DFT results

reaction Mo(PhEt)2* → Mo(PhEt)* + PhEt* on Mo(110) precovered with 9.1 CO per nm², 1.75 nm² cell, PhEt: ethylbenzene by rev-vdW-DF2 (remark: this method missed its lab check on clean surfaces' barriers; includes a transfer of charge that depends on the cell, and is probably overstated; the path may rise further; only an estimate, as no saddle converged) => forward barrier Ea,fwd, referenced to the adsorbed reactant 0.96 eV